| Crystal | System | Functional | Remark | Transition level above valence band (+2/+1) [eV] |
|---|---|---|---|---|
| silver interstitial in amorphous Na2Si2O5 | averaged over the lowest-energy site in each cell | r²SCAN+rVV10 on r²SCAN geometries | not checked against measurements; a learned potential made the glass; inside a band | -0.26 |